First-principles data

1. Ba3SiO (space group R-3): r²SCAN mean atomic volume 33.7 Å³ per atom
2. Ba3Zn2Ge4 (space group P-62m): r²SCAN mean atomic volume 27.5 Å³ per atom
3. Ba8Bi3C6H6Te3I4F15 (space group P3): rev-vdW-DF2 mean atomic volume 21.0 Å³ per atom
4. Sr8Bi6PaSbO24 (space group P-1): HSE06 mean atomic volume 15.4 Å³ per atom
5. La5YO6Te3 (space group Imm2): r2SCAN+rVV10 mean atomic volume 21.6 Å³ per atom
6. SnSbSe3 (space group P-3m1): r²SCAN mean atomic volume 27.9 Å³ per atom
7. SiB2O5 (space group C2): r²SCAN mean atomic volume 9.7 Å³ per atom
8. CoSbTe (space group Pca2_1): r²SCAN mean atomic volume 20.4 Å³ per atom